Calculated properties

| formula | symmetry | method | remark | magnetic moment [μB per atom] |
|---|---|---|---|---|
| Ga6W11Te6S22 | P-6, no. 174 | r2SCAN+rVV10 | - | 0.00 |
| KTmO2 | R-3m | DFT-HSE06 | 4f moments left out | 0.00 |
| Y2W3O12 | R-3c, no. 167 | DFT-r2SCAN | - | 0.00 |
| Pb3Hf2S7 | Pnma, no. 62 | r2SCAN+rVV10 | - | 0.00 |
| U2Mo2C3 | C2/m, no. 12 | DFT-r2SCAN | - | 0.00 |
| Ag2BeGeTe4 | I-4, no. 82 | HSE06+D3 | - | 0.00 |
| NiCuAl2 | Fm-3m, no. 225 | DFT-r2SCAN | - | 0.00 |
| Ge2As2Se5 | P-3m1, no. 164 | r2SCAN+D4 | - | 0.00 |
| ZrNb2Pb | P42/mmc, no. 131 | DFT-r2SCAN | - | 0.00 |
| AlNOF4 | P4bm, no. 100 | r2SCAN+rVV10 | - | 0.00 |
| LiPdAs | P63/mmc | DFT-r2SCAN | - | 0.00 |
| Sc4Si3Se | Cmcm | DFT-r2SCAN | - | 0.00 |
| CsSi8H | P2/m, no. 10 | DFT-r2SCAN | - | 0.00 |
| Sc4BeB6 | Cmmm, no. 65 | DFT-r2SCAN | - | 0.00 |
| Nb2RuB2 | P4/mnc | DFT-r2SCAN | - | 0.00 |
| Sr2C12HF | P3m1, no. 156 | DFT-r2SCAN | the magnetic order is undecided | 0.04 |